trigonal Bi2Te [P-3m1, No. 164]
functional: r2SCAN+rVV10
light transmittance τv of a layer of thickness 10 nm under daylight illumination: 8 %
negative of the ratio of the real to the imaginary part of the permittivity at 633 nm: 0.00
reflectance at 633 nm: 67 %
reflectance contrast between polarisations at 633 nm: 1 points
average interband ε2 from 800 to 2500 nm: 39.0
spectrally averaged (700–1350 nm) volume-normalised absorption of a small nanosphere in water: 2.4 μm² per μm³

orthorhombic La2Sc2O5 [Imma, No. 74]
functional: DFT-r2SCAN
light transmittance τv of a layer of thickness 10 nm under daylight illumination: 74 %
negative of the ratio of the real to the imaginary part of the permittivity at 633 nm: 0.00
reflectance at 633 nm: 18 %
reflectance contrast between polarisations at 633 nm: 11 points
average interband ε2 from 800 to 2500 nm: 4.2
spectrally averaged (700–1350 nm) volume-normalised absorption of a small nanosphere in water: 6.7 μm² per μm³

orthorhombic Ca2NiSi [Pnma, No. 62]
functional: DFT-r2SCAN
light transmittance τv of a layer of thickness 10 nm under daylight illumination: 44 %
negative of the ratio of the real to the imaginary part of the permittivity at 633 nm: 0.00
reflectance at 633 nm: 37 %
reflectance contrast between polarisations at 633 nm: 5 points
average interband ε2 from 800 to 2500 nm: 21.9
spectrally averaged (700–1350 nm) volume-normalised absorption of a small nanosphere in water: 7.0 μm² per μm³

trigonal GeSb4S4 [P-3m1, No. 164]
functional: r2SCAN+D4
light transmittance τv of a layer of thickness 10 nm under daylight illumination: 17 %
width of the photon-energy range with indefinite permittivity: 0.00 eV
CIELAB chroma C*ab: 4
L* colour parameter: 77
CIELAB a*: 2
color coordinate b*: -4

tetragonal Sc4In2O [I4/mmm, No. 139]
functional: DFT-r2SCAN
light transmittance τv of a layer of thickness 10 nm under daylight illumination: 34 %
negative of the ratio of the real to the imaginary part of the permittivity at 633 nm: 0.11
reflectance at 633 nm: 52 %
reflectance contrast between polarisations at 633 nm: 1 points
average interband ε2 from 800 to 2500 nm: 32.4
spectrally averaged (700–1350 nm) volume-normalised absorption of a small nanosphere in water: 5.2 μm² per μm³

tetragonal PdSe [P42/m, No. 84]
functional: r2SCAN+rVV10
light transmittance τv of a layer of thickness 10 nm under daylight illumination: 26 %
negative of the ratio of the real to the imaginary part of the permittivity at 633 nm: 0.00
reflectance at 633 nm: 49 %
reflectance contrast between polarisations at 633 nm: 0 points

Sc2CO [R-3m]
functional: DFT-r2SCAN
light transmittance τv of a layer of thickness 10 nm under daylight illumination: 44 %
negative of the ratio of the real to the imaginary part of the permittivity at 633 nm: 0.00
reflectance at 633 nm: 33 %
reflectance contrast between polarisations at 633 nm: 3 points
average interband ε2 from 800 to 2500 nm: 6.8
spectrally averaged (700–1350 nm) volume-normalised absorption of a small nanosphere in water: 4.0 μm² per μm³

monoclinic V3Te4 [C2/m, No. 12]
functional: r2SCAN+rVV10
light transmittance τv of a layer of thickness 10 nm under daylight illumination: 37 %
negative of the ratio of the real to the imaginary part of the permittivity at 633 nm: 0.00
reflectance at 633 nm: 38 %
reflectance contrast between polarisations at 633 nm: 5 points
average interband ε2 from 800 to 2500 nm: 11.6
spectrally averaged (700–1350 nm) volume-normalised absorption of a small nanosphere in water: 4.8 μm² per μm³